Calculated properties

O vacancy with added S near the amorphous HfO2/amorphous In2O3 interface, within non-crystalline HfO2, 1.0 Å from interface no. 1
functional: r2SCAN
remark: one site in one model; a lower structure may be missing; not checked against measurements
passivation reaction energy (negative if exothermic) exchanging atoms with orthorhombic S8 (Fermi level at mid-gap of amorphous In2O3): -0.10 eV
reaction energy of defect + H2S → passivated defect + H2 (negative if exothermic), Fermi level at mid-gap of amorphous In2O3: 0.18 eV

the Σ57 (774)[1-10] symmetric tilt grain boundary in bcc Ta
functional: PBEsol
remark: the same calculation in r2SCAN missed its lab check
specific grain boundary energy: 1.510 J/m^2

Ni3Al4 (Ia-3d)
functional: RPBE//rev-vdW-DF2
remark: not checked against measurements
free energy of formation at 200 °C from harmonic phonons: -0.590 eV atom⁻¹
free energy of formation at 300 °C from harmonic phonons: -0.587 eV atom⁻¹
free energy of formation at 400 °C from harmonic phonons: -0.583 eV atom⁻¹

Langmuir–Hinshelwood step RuCl2(CO)3* + SiI3* → RuCl(CO)3* + SiClI3* on the mixed Ru–Si termination of RuSi(110) (structure type CsCl)
functional: optB88-vdW//rev-vdW-DF2
remark: this method puts whole depositions too far uphill
energy change of the surface reaction, each species adsorbed on its own: 1.01 eV